1. SrCu$_{2}$O$_{3}$ (strontium copper oxide) (#65), $\mathrm{Sc_{Cu}}$, 1 out of 12: LDA (remark: doubtful: it includes the strain energy of another functional's geometry) substitution energy -6.42 eV